Formula; Space group; Case; Method; Remark; Result
potassium bismuth telluride KBiTe2; C2/c; -; DFT-r2SCAN; -; "G-modulus 7 GPa; Young modulus 19 GPa"
Gd3CuO6; P-1; -; DFT-r2SCAN; -; "maximum atomic magnetic moment μ_max 6.85 μ_B; J_s 0.00 T; FM stabilisation energy against the most favourable competing order -4 meV per magnetic atom"
NaCuCdGeS4; I-4; -; HSE06+D3; -; computed band gap 2.22 eV
K2LaTh5O11N; P-3m1; -; DFT-HSE06; -; ΔH_f -3.32 eV per atom
intermetallic CaPtIn2; Cmcm; -; DFT-r2SCAN; -; bulk modulus B 75 GPa
Co2HfAl; Fm-3m; -; DFT-r2SCAN; -; computed band gap 0.00 eV
Cu3PSe3S; Cm; -; DFT-HSE06; -; V/N 20.0 Å^3/atom
Ca11As4Se5; P-1; -; DFT-HSE06; -; computed band gap 0.99 eV
Cs2ZrO3; Cmcm; ion: Cu, by: interstitial, directions: 1; HSE06 (on a learned potential's structures, which DFT didn't relax again where its forces were small, with any size correction from that potential's own relaxations, and in HSE06's lattice); here with no correction for the supercell's size; HSE06 migration barrier of interstitial Cu along the lowest-energy path 1.02 eV
BeAl2SiN4; Pna21; interstitial Co; the study of a defect (r2SCAN, against HSE06's band edges); -; "formation energy of the defect with the Fermi level at mid-gap, under growth conditions that favour it 5.44 eV; formation energy of interstitial Co at mid-gap, referenced to elemental Co 5.44 eV"
spinel MnFe2O4; Fd-3m; start: r²SCAN; DFT (r2SCAN); -; energy gap E_g of the r²SCAN calculation used as input to G₀W₀ 0.18 eV
ordered Sn0.1Ge0.9; I-4; -; r2SCAN+rVV10; -; total magnetic moment per atom 0.00 μB per atom
barium tantalum selenide BaTa2Se4; Pbcm; -; DFT-r2SCAN; -; V/N 25.1 Å^3/atom
(-111)-oriented ordered K1.75Li0.25Pb2O3 surface; P1; -; DFT-r2SCAN; -; specific surface energy 0.45 J m-2
LiAlSiO4; P6_422; -; DFT-r2SCAN; -; total magnetic moment per atom 0.00 μB per atom
niobium chromium silicide NbCrSi; P-62m; -; DFT-r2SCAN; -; average energy of a set of vacancies 2.08 eV